Computed values

- Ba5RhAu2 (Pbam), V_Ba^{0} center (next to 2 Rh), supercell size: 32 atoms, reference: pure elements: HSE06 hybrid DFT (remark: doubtful: it includes the strain energy of another functional's geometry) defect formation enthalpy ΔHf 1.37 eV
- La4PtNi2Pd (Pmm2): DFT (PBEsol) theoretical bandgap 0.00 eV
- Ti2InN MAX phase, Sn_Ti center, 1/16 substitution: DFT (PBEsol) substitutional energy 4.34 eV
- ordered AlP0.25As0.25Sb0.5 (R3m), V_Al^{0} center (next to 1 P and 3 Sb), cell size N_atoms = 32: HSE06 hybrid DFT (remark: doubtful) total magnetic moment per cell 0.499 Bohr magnetons, highest spin moment of any atom 0.163 Bohr magnetons
- K2Cu3Ge5O14 (P-1), V_O^{0} center (site 1 of 7), cell size N_atoms = 48: r2SCAN+D3(BJ) (remark: doubtful) theoretical maximum bandgap in the neighbourhood of the Fermi energy 0.650 eV
- Mo4Cr3 (Cmmm), Pb_Mo center (14-fold site), 1/16 substitution: DFT-LDA DOS near EF (about ±0.4 eV) 0.964 states/eV per atom
- Si2CGe (Pm), neutral Si vacancy (site 8 of 8), 32-atom cell: r2SCAN meta-GGA DOS near EF (about ±0.4 eV) 0.138 states/eV per atom
- beta-trisilicon tetranitride (P63/m), In_Si center, 1/12 substitution: HSE03 (remark: doubtful: the moment doesn't fit the electron count, so bands are partly filled on this k-mesh) theoretical maximum bandgap in the neighbourhood of the Fermi energy 4.855 eV, theoretical highest occupied to lowest unoccupied eigenvalue gap 0.000 eV, total magnetic moment per cell 0.742 Bohr magnetons, highest spin moment of any atom 0.248 Bohr magnetons; vs expt.: undoped Si3N4 (amorphous): band gap 5.0 eV (298 K)